First-principles data

Task: estimate the PBEsol on rescaled r2SCAN geometries result for a freestanding [110]-oriented nanowire, 0.79 nm in diameter, of OsSi (Pm-3m, #221) (Os8Si8 per period, 16 atoms in total).
Answer: largest atomic moment, m_max 0.44 Bohr magnetons, minimum local magnetic moment (negative if antiparallel to the largest) -0.02 Bohr magnetons and signed sum of atomic magnetic moments in the 16-atom cell 2.22 Bohr magnetons

Q: What does r2SCAN give for a freestanding [10-10]-oriented nanowire, 0.62 nm in diameter, of Cu2Al3 (P-3m1, #164) (Al9Cu6 per period, 15 atoms in total) (remark: magnetic here, unlike the bulk, perhaps spuriously; another spin state competes)?
A: The largest atomic moment, m_max is 0.05 Bohr magnetons, the minimum local magnetic moment (negative if antiparallel to the largest) is -0.05 Bohr magnetons and the signed sum of atomic magnetic moments in the 15-atom cell is 0.00 Bohr magnetons.

Task: estimate the r2SCAN result for cleavage along the (110) plane of HfSi2 (Cmcm, #63) (C49 structure with c < a < b, both fracture faces Si-terminated, cut through a 0.70 Å interlayer gap) (remark: r2SCAN probably overstates the clean faces' magnetism).
Answer: largest local moment μ_max for a cleavage gap opened by 2.6 Å without relaxation 0.19 Bohr magnetons, largest local moment μ_max for a cleavage gap opened by 3.6 Å without relaxation 0.24 Bohr magnetons and max. atomic magnetic moment (rigid cleavage, fully separated) 0.27 Bohr magnetons

Q: What does PBEsol on rescaled r2SCAN geometries give for a free-standing 0.78 nm diameter [001] nanowire of TiSi2 (Cmcm) (12 atoms per repeat, as Ti4Si8)?
A: The largest atomic moment, m_max is 0.80 Bohr magnetons, the minimum local magnetic moment (negative if antiparallel to the largest) is -0.04 Bohr magnetons and the signed sum of atomic magnetic moments in the 12-atom cell is 1.07 Bohr magnetons.

Task: estimate the PBEsol result for brittle cleavage on a (0001) plane containing an interstitial oxygen layer in Co (P63/mmc, #194) (oxygen sheet concentration 4.78/nm², equivalent to 1 in every 4 primitive planar cells, neutral supercell, split at an interlayer distance of 1.98 Å).
Answer: largest local moment μ_max for a cleavage gap opened by 0.25 Å without relaxation 1.74 Bohr magnetons, largest local moment μ_max for a cleavage gap opened by 0.45 Å without relaxation 1.76 Bohr magnetons, largest local moment μ_max for a cleavage gap opened by 0.65 Å without relaxation 1.78 Bohr magnetons, largest local moment μ_max for a cleavage gap opened by 0.9 Å without relaxation 1.78 Bohr magnetons, largest local moment μ_max for a cleavage gap opened by 1.4 Å without relaxation 1.82 Bohr magnetons and largest local moment μ_max for a cleavage gap opened by 2.2 Å without relaxation 1.84 Bohr magnetons

Task: estimate the r2SCAN result for (10-10) cleavage with Si replacing N atoms at the fracture plane in AlN (P63mc, #186) (wurtzite phase, Si areal density 1.62 nm⁻², i.e. 1 per 4 in-plane primitive cells, no net charge, cleavage between atomic layers separated by 1.79 Å, mixed Al/N termination on each side).
Answer: max. atomic magnetic moment (rigid cleavage, fully separated) 0.31 Bohr magnetons

Q: What does r2SCAN give for a free-standing 0.8 nm diameter [110] nanowire of HfN (Fm-3m) (14 atoms per repeat, as Hf7N7) (remark: magnetic here, unlike the bulk, perhaps spuriously; another spin state competes)?
A: The largest atomic moment, m_max is 0.47 Bohr magnetons, the minimum local magnetic moment (negative if antiparallel to the largest) is -0.26 Bohr magnetons and the signed sum of atomic magnetic moments in the 14-atom cell is 0.47 Bohr magnetons.

Q: What does PBEsol on rescaled r2SCAN geometries give for a freestanding 1.13-nm-thick (11-20)-oriented thin film of MoP (P-6m2, #187) (slab of 7 atomic layers, ordered Cl adlayer (5.6 atoms/nm²) on the top surface) (remark: functionals differ widely on its moments)?
A: The largest atomic moment, m_max is 0.06 Bohr magnetons, the minimum local magnetic moment (negative if antiparallel to the largest) is 0.00 Bohr magnetons and the signed sum of atomic magnetic moments in the 15-atom cell is 0.09 Bohr magnetons.

Task: estimate the r2SCAN result for a freestanding [100]-oriented nanowire, 1.86 nm in diameter, of TaAs (I41md, #109) (Ta27As27 per period, 54 atoms in total) (remark: partly reconstructed from the ideal cut; magnetic here, unlike the bulk, perhaps spuriously).
Answer: largest atomic moment, m_max 0.56 Bohr magnetons, minimum local magnetic moment (negative if antiparallel to the largest) -0.32 Bohr magnetons and signed sum of atomic magnetic moments in the 54-atom cell 1.29 Bohr magnetons